Computed values

Co3Ni5Ge2Si2 in P3m1; PET-OMat-S (machine-learned potential); elastic stiffness coefficient c44 48.36 GPa; isotropic Poisson ratio (VRH) 0.380; longitudinal wave speed cL in a polycrystal 5.664 km s⁻¹; polycrystalline shear wave velocity 2.489 km s⁻¹; Debye temperature derived from elastic moduli 373.1 K